Simulation summary

When the etch step (*O)2SiF2 + H2O(g) → (*O)SiF2(OH) + *OH (H2O breaking the Si-O back bond) on amorphous SiO2 surface with an OH density of 4.1 nm⁻² (bonded neighbors of one Si in the initial state: F (1.58 Å), F (1.58 Å), O (1.59 Å), O (1.61 Å), lateral cell area 1.45 nm²) is calculated with RPBE//r²SCAN+rVV10 (remark: not checked against measurements; one patch of a glass that a learned potential made; one site of one small amorphous model; the reference surface relaxed to a lower form; the surface is metastable, as it has a lower form), the adsorption energy before reaction (negative if bound) is 0.11 eV, the product energy with respect to the separated reactants is 0.12 eV and the reaction energy ΔE = E(product) − E(separated reactants), most favorable site found is -0.35 eV.